Simulation summary

* H_i point defect near the interface of a-ZrO2 on a-Al2O3, d = 1.9 Å from interface 2 into a-ZrO2, bonding: 1 O (q = +1), 2 Zr (q = -1): HISS (remark: one site in one model; a metastable level in HSE06; the H stays a proton, with its electrons on the stack's own atoms; the same calculation in HSE06 missed its lab check) thermodynamic charge-state transition energy (0/-1) measured from the valence band top of amorphous ZrO2 4.10 eV
* oxygen vacancy near the a-ZrO2/a-SiO2 interface, within a-SiO2, 5.6 Å beyond interface 2, first shell of 2 Si: r2SCAN meta-GGA (remark: one site in one model; a metastable level in HSE06; includes a wider rearrangement of the stack; not converged with the cell's size; the same calculation in HSE06 missed its lab check) thermodynamic charge-state transition energy (+2/+1) measured from the valence band top of amorphous ZrO2 2.20 eV